formula & space group & case & theory & remark & result \\
\hline
In$_2$NP & P3m1, #156 & germanium incorporated on the indium sublattice (site 2 of 6), 1 in 18 & DFT (PBEsol) & doubtful & ΔE$_{sub}$ -0.4 eV \\
Mn5Si & P4/mmm & (110) surface, 5.8 Å film & PBEsol+DMFT & - & long-time d-shell moment in the paramagnet (maximum over sites) 3.643 Bohr magnetons; maximum instantaneous local moment of a d shell 3.777 Bohr magnetons \\
ZnSrC$_2$N$_4$ & P2$_1$/m, #11 & selenium incorporated on the nitrogen sublattice (site 2 of 3), 1 in 16 & HSE06 hybrid DFT & - & lattice parameter along the a axis 3.772 Å; lattice constant b 6.499 Å; unit-cell edge length c 10.06 Å; average nearest-neighbor distance at the doped site 1.916 Å; volume change per atom 4.006 % \\
Pb2CdSnSe4 & R3m & (11-20) surface, 8.4 Å film & HSE06 hybrid DFT & - & CBM depth below vacuum 3.4 eV \\